Computed values

## Ag2LaAs2 (P-3m1)
DFT-PBEsol results
atomic volume: 22.4 A^3/atom